DFT results

At the hybrid DFT (HSE06) level, SiO2 (space group C2/m) shows a calculated band gap of 8.48 eV. In experiments on SiO2 (amorphous, fused silica), the band gap is 9.0 eV (298 K).
According to DFT (r2SCAN), the (110) surface of RuPtAl2 (space group P4/mmm) has an E_surf of 1.89 J/m2.
According to r2SCAN+rVV10, Sn3Te2Se (space group Pnma) has a cell volume per atom of 30.6 Å³ per atom.
At the DFT (r2SCAN) level, CuAsSe (space group Pnma) shows a ρ of 5.62 g/cm3, a formation energy ΔE_cp relative to the most competing phases of -33 meV/atom, a cohesive energy (E_coh) of 3.27 eV/atom and a DOS at the Fermi level of 0.09 per eV per atom. Measurements on CuAsSe (Pbcn) find a density of 5.5 g/cm³ (single crystal, measured density).
According to DFT (r2SCAN), ZnMn3O7 (space group R-3, rhombohedral) has a ρ of 4.86 g/cm3, a formation energy ΔE_cp relative to the most competing phases of 27 meV/atom and a cohesive energy (E_coh) of 4.76 eV/atom.
According to DFT (r2SCAN), Ba4Ir6O19 (space group I23) has an electron mean free path–resistivity product λρ_0 of 81.8 10⁻¹⁶ Ω m², a (ρλ)_min (best transport axis) of 81.8 10⁻¹⁶ Ω m², a ρ × λ (worst-case axis) of 81.8 10⁻¹⁶ Ω m² and a spin polarization of the current (negative for minority spin) of 0.00 %.
According to phonons at Γ and the response to a field (r2SCAN), TlBiTe2 (space group R3m, rhombohedral) (temperature: 300, bands: hse06, carriers: holes, doping: 19) has a total (electronic + ionic) dielectric constant passed to AMSET of 69.5 and an effective PO phonon energy ħω_PO of 13 meV.
According to DFT (r2SCAN), YPt2B2C (space group I4/mmm, tetragonal) has a net magnetization of 0.00 μB/atom.